First-principles data

We ran r²SCAN+rVV10 on the (110) face of cubic TiV2O4 (Fd-3m, no. 227) (remark: may be polar) and found that its surface formation energy is 2.06 J m-2.